Computed values

Y2MnPdO6 in P21/c, at 300 K
functional: r2SCAN+U
κ_L ∥ a (within one 100 nm grain): 3.2 W/(m K)
intragrain lattice thermal conductivity along b for a grain size of 100 nm: 3.7 W/(m K)
grain-interior phonon thermal conductivity parallel to c at 100 nm grain size: 3.0 W/(m K)

PbSb2O6-type CaO6Sb2, at 300 K
functional: r2SCAN
κ_L ∥ a (within one 100 nm grain): 10 W/(m K)
intragrain lattice thermal conductivity along b for a grain size of 100 nm: 10 W/(m K)
grain-interior phonon thermal conductivity parallel to c at 100 nm grain size: 3.8 W/(m K)

NOSe2Tb3 in C2/m, monoclinic, at 300 K
functional: r2SCAN
κ_L ∥ a (within one 100 nm grain): 2.3 W/(m K)
intragrain lattice thermal conductivity along b for a grain size of 100 nm: 4.8 W/(m K)
grain-interior phonon thermal conductivity parallel to c at 100 nm grain size: 2.0 W/(m K)

Mg2OS in Pmmn, orthorhombic, at 600 K
functional: r2SCAN
κ_L ∥ a (within one 100 nm grain): 3.4 W/(m K)
intragrain lattice thermal conductivity along b for a grain size of 100 nm: 5.5 W/(m K)
grain-interior phonon thermal conductivity parallel to c at 100 nm grain size: 2.4 W/(m K)

CrMnO3 in P-1, triclinic, at 300 K
functional: r2SCAN+U
κ_L ∥ a (within one 100 nm grain): 13 W/(m K)
intragrain lattice thermal conductivity along b for a grain size of 100 nm: 13 W/(m K)
grain-interior phonon thermal conductivity parallel to c at 100 nm grain size: 15 W/(m K)

CaCuGeO4·H2O in P21/c, monoclinic, at 600 K
functional: r2SCAN
κ_L ∥ a (within one 100 nm grain): 2.3 W/(m K)
intragrain lattice thermal conductivity along b for a grain size of 100 nm: 2.3 W/(m K)
grain-interior phonon thermal conductivity parallel to c at 100 nm grain size: 2.4 W/(m K)

GeMnO5Y in P-1, triclinic, at 600 K
functional: r2SCAN+U
κ_L ∥ a (within one 100 nm grain): 1.8 W/(m K)
intragrain lattice thermal conductivity along b for a grain size of 100 nm: 2.2 W/(m K)
grain-interior phonon thermal conductivity parallel to c at 100 nm grain size: 2.0 W/(m K)

CaGa2Te4 in Cccm, at 600 K
functional: r2SCAN+rVV10
κ_L ∥ a (within one 100 nm grain): 0.94 W/(m K)
intragrain lattice thermal conductivity along b for a grain size of 100 nm: 0.49 W/(m K)
grain-interior phonon thermal conductivity parallel to c at 100 nm grain size: 0.48 W/(m K)

Be2H2PRb in Cmcm, orthorhombic, at 300 K
functional: r2SCAN
κ_L ∥ a (within one 100 nm grain): 1.1 W/(m K)
intragrain lattice thermal conductivity along b for a grain size of 100 nm: 1.1 W/(m K)
grain-interior phonon thermal conductivity parallel to c at 100 nm grain size: 10 W/(m K)

Ca3Al3N5 in P-1, at 300 K
functional: r2SCAN
κ_L ∥ a (within one 100 nm grain): 4.0 W/(m K)
intragrain lattice thermal conductivity along b for a grain size of 100 nm: 3.3 W/(m K)
grain-interior phonon thermal conductivity parallel to c at 100 nm grain size: 3.9 W/(m K)

Al12CaO19 in P63mc, hexagonal, at 600 K
functional: r2SCAN
κ_L ∥ a (within one 100 nm grain): 3.0 W/(m K)
intragrain lattice thermal conductivity along b for a grain size of 100 nm: 3.0 W/(m K)
grain-interior phonon thermal conductivity parallel to c at 100 nm grain size: 2.1 W/(m K)

CuIrO6Sr3 in C2/c, monoclinic, at 300 K
functional: r2SCAN
κ_L ∥ a (within one 100 nm grain): 3.7 W/(m K)
intragrain lattice thermal conductivity along b for a grain size of 100 nm: 2.6 W/(m K)
grain-interior phonon thermal conductivity parallel to c at 100 nm grain size: 3.8 W/(m K)

Ca2ZnP2 in Cmc21, at 600 K
functional: r2SCAN
κ_L ∥ a (within one 100 nm grain): 1.8 W/(m K)
intragrain lattice thermal conductivity along b for a grain size of 100 nm: 0.90 W/(m K)
grain-interior phonon thermal conductivity parallel to c at 100 nm grain size: 1.2 W/(m K)

VOF in P21, at 300 K
functional: r2SCAN+U
κ_L ∥ a (within one 100 nm grain): 7.6 W/(m K)
intragrain lattice thermal conductivity along b for a grain size of 100 nm: 8.3 W/(m K)
grain-interior phonon thermal conductivity parallel to c at 100 nm grain size: 12 W/(m K)

MgSiAsP in I212121, at 300 K
functional: r2SCAN
κ_L ∥ a (within one 100 nm grain): 7.3 W/(m K)
intragrain lattice thermal conductivity along b for a grain size of 100 nm: 8.0 W/(m K)
grain-interior phonon thermal conductivity parallel to c at 100 nm grain size: 6.2 W/(m K)

O7P2Te in P-1, triclinic, at 300 K
functional: r2SCAN+rVV10
κ_L ∥ a (within one 100 nm grain): 2.1 W/(m K)
intragrain lattice thermal conductivity along b for a grain size of 100 nm: 2.2 W/(m K)
grain-interior phonon thermal conductivity parallel to c at 100 nm grain size: 1.6 W/(m K)